DFT results

When the initial uptake of RuO4 after the inhibitor pivalic acid (100 Pa; a layer with a one-molecule gap in each cell wherever it stays) on bare Cu(111) versus methylated amorphous SiO2 (a model of SiOCH), with 2.8 Si-CH3 and 1.4 OH per nm² (precursor pressure of 10 Pa) is calculated with transition-state theory on rev-vdW-DF2//r2SCAN+rVV10 (no better than guessing on published processes) (remark: this method missed its lab check on sticking probabilities; first steps on ideal surfaces, not a film's selectivity; one patch of a glass that a learned potential made; the slab may have a lower form; this approach missed its lab check on selectivity; uptake on Cu(111) is rough; uptake on SiOCH may be too low), the lg of the substrate-to-substrate uptake rate ratio, Cu(111) divided by SiOCH, T = 150 °C is 13.8, the lg of the substrate-to-substrate uptake rate ratio, Cu(111) divided by SiOCH, T = 250 °C is 11.9 and the lg of the substrate-to-substrate uptake rate ratio, Cu(111) divided by SiOCH, T = 350 °C is 10.6.